DFT results

Within r²SCAN+rVV10, InGa₃N₄(010) [wurtzite (11-20)] with a SrRuO₃(010) overlayer is found to have a minimum atom–atom distance between film and substrate of 1.97 Å and an interface dipole of -0.0288 eV.
Within r²SCAN+rVV10 with HSE06 band edges, Fd-3m YNi2(111) on C2/m Ga4GeO8(20-1) (remark: this method failed a lab check: a barrier's change between two metals on one substrate) is found to have a Schottky barrier height for electrons of 0.299 eV and a Schottky barrier height for holes of 3.95 eV.
KInTe₂(100) with a CsO(010) overlayer was studied in r²SCAN+rVV10, where its interface separation energy equals 0.241 J m⁻², its minimum atom–atom distance between film and substrate equals 3.16 Å and its interface dipole equals -1.58 eV.
Within r²SCAN+rVV10, the B-type pentoxide-structured Nb₂O₅(110)/Ag(111) interface (remark: this method failed a lab check: a work of adhesion's change between two substrates) is found to have a work of interfacial separation per unit area of 0.730 J m⁻², a work of adhesion (capped at twice the metal surface energy) of 0.734 J m⁻² and a wetting angle θ of 114 degrees.
Ba₃Nb₂O₈(0001) with a NdPt₂(111) overlayer was studied in r²SCAN+rVV10 (remark: this method failed a lab check: work of separation), where its interface separation energy equals 1.30 J m⁻².
Within r²SCAN+rVV10, Fm-3m CaO(100) on R-3m RbLuO2(10-11), fit 2 is found to have an interface separation energy of 0.358 J m⁻², a minimum atom–atom distance between film and substrate of 2.49 Å and an interface dipole of 2.56 eV.
1L ZrS₃/Sc(0001) was studied in r²SCAN+rVV10 (remark: the sheet didn't stay whole), where its W_ad (unrelaxed) equals 7.09 J m⁻², its interfacial spacing equals 1.48 Å, its work function Φ of the contact equals 3.72 eV and its vacuum level change (sheet-covered minus bare surface) equals 0.948 eV.
Within r²SCAN+rVV10, trigonal lanthanum oxyselenide (#164) is found to have a net spin moment of 0.0 Bohr magnetons per atom.
Within r²SCAN+rVV10, BaSnO₃(100) with a rhombohedral BaTiO₃(112̄0) overlayer, lattice match 2 is found to have an interface separation energy of 1.30 J m⁻², a minimum atom–atom distance between film and substrate of 2.02 Å and an interface dipole of -0.981 eV.
Within r²SCAN+rVV10, AlAs(110) with an orthorhombic BaTiO₃(010) overlayer is found to have an interface separation energy of 1.62 J m⁻², a minimum atom–atom distance between film and substrate of 1.82 Å and an interface dipole of -2.23 eV.
cubic tetrafluorogermane (#217) was studied in r²SCAN+rVV10, where its net spin moment equals 0.0 Bohr magnetons per atom.
AlNb on amorphous HfO2 was studied in r²SCAN with HSE06 band edges (remark: a learned potential made the glass; doubtful), where its Schottky barrier height for holes equals 4.23 eV.
Within r²SCAN+rVV10, I4/mmm ZrAl3(101) on Cmcm InVO4(001), fit 2 (remark: this method failed a lab check: work of separation) is found to have an interface separation energy of 2.51 J m⁻².
a Ti₂AlN(0001) contact on AgGaS₂(103) was studied in r²SCAN+rVV10 with HSE06 band edges (remark: this method failed a lab check: a barrier's change between two metals on one substrate), where its Schottky barrier height for electrons equals 0.701 eV and its Schottky barrier height for holes equals 1.57 eV.
a Ru(0001) contact on Ag₂GeO₃(010) was studied in r²SCAN+rVV10 with HSE06 band edges (remark: this method failed a lab check: a barrier's change between two metals on one substrate), where its Schottky barrier height for electrons equals -0.0148 eV and its Schottky barrier height for holes equals 1.25 eV.
Within r²SCAN+rVV10 with HSE06 band edges, a CeO₂(111)/hexagonal Si₃N₄(0001) heterostructure is found to have a VBM of CeO₂ relative to Si₃N₄ of -1.99 eV and a CBM of CeO₂ relative to Si₃N₄ of -4.30 eV.
Within r²SCAN+rVV10, tetragonal BaTiO₃(110) with a Cu₃TaS₄(110) overlayer, lattice match 2 is found to have an interface separation energy of 0.964 J m⁻², a minimum atom–atom distance between film and substrate of 1.91 Å and an interface dipole of 2.46 eV.
Im-3m Ta(110) on Pn-3m Ag2O(110) was studied in r²SCAN+rVV10 with HSE06 band edges (remark: this method failed a lab check: a barrier's change between two metals on one substrate), where its Schottky barrier height for electrons equals 0.000628 eV and its Schottky barrier height for holes equals 1.03 eV.
DyCl₃(010) with a Ta(110) overlayer, lattice match 2 was studied in r²SCAN+rVV10, where its minimum atom–atom distance between film and substrate equals 2.56 Å and its interface dipole equals 1.09 eV.
PtS(101) with a SrMg₂N₂(101̄1) overlayer was studied in r²SCAN+rVV10, where its interface separation energy equals 1.24 J m⁻², its minimum atom–atom distance between film and substrate equals 2.36 Å and its interface dipole equals -2.57 eV.
Within r²SCAN+rVV10, cubic ZnS(110) with a ZnO(112̄0) overlayer, lattice match 2 is found to have an interface separation energy of 0.638 J m⁻², a minimum atom–atom distance between film and substrate of 1.97 Å and an interface dipole of -0.515 eV.
TiN(100) with a Nb₃Te₄(101̄0) overlayer was studied in r²SCAN+rVV10, where its interface separation energy equals 1.27 J m⁻², its minimum atom–atom distance between film and substrate equals 2.18 Å and its Φ(Nb₃Te₄) − Φ(TiN) equals 0.833 eV.
Within r²SCAN+rVV10, ZnTe(110) with a Cs₂PbCl₆(110) overlayer is found to have an interface separation energy of 0.500 J m⁻², a minimum atom–atom distance between film and substrate of 2.23 Å and an interface dipole of 0.570 eV.
Within r²SCAN+rVV10 with HSE06 band edges, an AlWO₄(201̄)/AgInS₂(101) heterostructure is found to have a VBM of AlWO₄ relative to AgInS₂ of -1.64 eV and a CBM of AlWO₄ relative to AgInS₂ of -0.766 eV.
Within r²SCAN+rVV10, ZnSnAs₂(100) with an Ag(110) overlayer, lattice match 3 is found to have a minimum atom–atom distance between film and substrate of 2.59 Å and an interface dipole of 0.193 eV.
Within r²SCAN+rVV10 with HSE06 band edges, Pnnm PtGe2(010) on Pnna SnWO4(010) (remark: this method failed a lab check: a barrier's change between two metals on one substrate) is found to have a Schottky barrier height for electrons of 0.126 eV and a Schottky barrier height for holes of 1.65 eV.
Within r²SCAN+rVV10, Pm-3m ZrIr3(100) on Pbam PbZrO3(100) (remark: this method failed a lab check: work of separation) is found to have an interface separation energy of 1.35 J m⁻².
Within r²SCAN+rVV10, Fm-3m Ag(111) on R-3c NdAlO3(11-20) (remark: this method failed a lab check: work of separation) is found to have an interface separation energy of 0.817 J m⁻².
Within r²SCAN+rVV10, BeSe(111)B with a hexagonal Si₃N₄(0001) overlayer, lattice match 2 is found to have an interface separation energy of 2.06 J m⁻², a minimum atom–atom distance between film and substrate of 1.81 Å and an interface dipole of 0.135 eV.
Within r²SCAN+rVV10, ferroelectric orthorhombic ZrO₂(100) with a ZrH₂(112) overlayer is found to have a minimum atom–atom distance between film and substrate of 2.11 Å and an interface dipole of -0.867 eV.
an Au(100) contact on BaCeO₃(010) was studied in r²SCAN+rVV10 with HSE06 band edges (remark: this method failed a lab check: a barrier's change between two metals on one substrate), where its Schottky barrier height for electrons equals 2.18 eV and its Schottky barrier height for holes equals 1.72 eV.
C2/m Ga4GeO8(001) on P42/mnm GeO2(110) was studied in r²SCAN+rVV10 with HSE06 band edges, where its VBM of Ga₄GeO₈ relative to GeO₂ equals -0.379 eV and its CBM of Ga₄GeO₈ relative to GeO₂ equals 0.119 eV.